According to r2SCAN meta-GGA, Na2AuCoO4 in Pm (at 8 GPa) has a calculated Eg of 1.29 eV.

According to r2SCAN meta-GGA, alpha-NbO2 in I41/a (+1% biaxial strain in the (001) plane, other dimensions held) has an E_strain of 3.756 meV per atom and an average of the two in-plane principal stresses (tension taken as positive) of 4.953 GPa.

At the PBEsol+DMFT level, FeCoSn in P3m1 shows a calculated Eg of 0.00 eV.

At the DFT (PBEsol) level, Mg2SnSiAs4 in I-4 (+1% equibiaxial strain in (100)) shows an E_onset (α = 10 μm⁻¹) of 1.765 eV, a 589 nm reflectivity of 43.01 %, an index of refraction at 589 nm of 4.205, an optical constant k at λ = 589 nm of 1.557, an index of refraction at 193 nm of 1.190 and an optical constant k at λ = 193 nm of 2.429.